Simulation summary

Compound	Symmetry	Case	Theory	Remark	Result
ruthenium iridium silicide (RuIrSi4)	No. 123	on the lattice of RuCoSi4	GGA-PBE	-	near-Fermi-level density of states (DOS, window half-width ≈ 0.2 eV) 0.557 states/eV per atom
Hf2Ni2Sn	P4/mbm	-	GGA-PBE	-	near-Fermi-level density of states (DOS, window half-width ≈ 0.2 eV) 0.430 states/eV per atom
Li-Pd compound Li2Pd	No. 160	-	rev-vdW-DF2	-	near-Fermi-level density of states (DOS, window half-width ≈ 0.2 eV) 0.345 states/eV per atom; Fermi velocity averaged over the Fermi surface 7.550 10⁵ m/s
LiPtF6	R-3	+1% uniaxial strain along [0001]	revTPSS	-	near-Fermi-level density of states (DOS, window half-width ≈ 0.2 eV) 0.994 states/eV per atom
Zn2Mg6BN	No. 123	-	WC	-	near-Fermi-level density of states (DOS, window half-width ≈ 0.2 eV) 0.421 states/eV per atom
platinum nickel silicide (PtNiSi)	No. 216	-	rSCAN	-	near-Fermi-level density of states (DOS, window half-width ≈ 0.2 eV) 0.572 states/eV per atom; Fermi velocity averaged over the Fermi surface 7.110 10⁵ m/s
tin lead germanide (SnPb4Ge5)	No. 44	-	SCAN	-	near-Fermi-level density of states (DOS, window half-width ≈ 0.2 eV) 0.145 states/eV per atom
TiNbRu4Al2	R-3m	+1% biaxial strain in the (0001) plane	r2SCAN+rVV10	-	near-Fermi-level density of states (DOS, window half-width ≈ 0.2 eV) 0.544 states/eV per atom
Co-Ni-Cu compound Co3Ni2Cu	No. 164	-	rSCAN	-	near-Fermi-level density of states (DOS, window half-width ≈ 0.2 eV) 0.875 states/eV per atom; spin polarization near the Fermi level -67.72 %; largest local spin magnetic moment μ_spin 1.975 Bohr magnetons
Co-Ag-Cu compound CoAg2Cu5	No. 156	-1.5% uniaxial strain along [1-100]	WC	-	near-Fermi-level density of states (DOS, window half-width ≈ 0.2 eV) 0.487 states/eV per atom; spin polarization near the Fermi level -37.71 %; largest local spin magnetic moment μ_spin 1.669 Bohr magnetons; strain-induced change in total energy 1.401 meV per atom; σ_uniaxial (tensile > 0) -2.412 GPa
ZrSi2CGe2	No. 156	-	AM05	-	near-Fermi-level density of states (DOS, window half-width ≈ 0.2 eV) 0.448 states/eV per atom
cadmium titanium manganese oxide (Cd2TiMnO6)	No. 123	-	revPBE	doubtful	near-Fermi-level density of states (DOS, window half-width ≈ 0.2 eV) 0.071 states/eV per atom; spin polarization near the Fermi level 49.76 %
Na-Zn compound Na2Zn	No. 140	on the lattice of Na2Au	GGA-PBE	doubtful	near-Fermi-level density of states (DOS, window half-width ≈ 0.2 eV) 0.401 states/eV per atom
iron cobalt silicide (FeCoSi4)	No. 166	+2.4% uniaxial strain along [1-100]	SCAN	-	near-Fermi-level density of states (DOS, window half-width ≈ 0.2 eV) 0.569 states/eV per atom
Zr2SSeTe2	P3m1	-1% uniaxial strain along [1-100]	PBE+D3(BJ)	doubtful	near-Fermi-level density of states (DOS, window half-width ≈ 0.2 eV) 0.231 states/eV per atom
rutile PtO2	-	-	GGA-PBEsol	-	near-Fermi-level density of states (DOS, window half-width ≈ 0.2 eV) 0.490 states/eV per atom